DFT results

crystal	system	method	remark	log10 of the net rate per site in s⁻¹, ignoring competing reactions (150 °C)	log10 of the net rate per site in s⁻¹, ignoring competing reactions (250 °C)	log10 of the net rate per site in s⁻¹, ignoring competing reactions (350 °C)
methylated a-SiO<sub>2</sub> (SiOCH model) with 2.8 Si-CH<sub>3</sub> and 1.4 OH per nm²	reaction O-H* + Ru(EtCp)2 → O-Ru(EtCp)* + EtCpH (Ru(EtCp)2 = bis(ethylcyclopentadienyl)ruthenium) at a full inhibitor layer of tris(dimethylamino)(methyl)silane (bound by SiMe(NMe2)3 + H* → SiC5H15N2* + C2H7N; 0.7 per nm²), 1.45 nm² cell, gas at 10 Pa	transition-state theory on HSE06-D3(BJ)//r2SCAN+rVV10	not checked against measurements; one patch of a glass that a learned potential made; the slab may have a lower form; with estimated vibrations	-24.8	-19.3	-16.0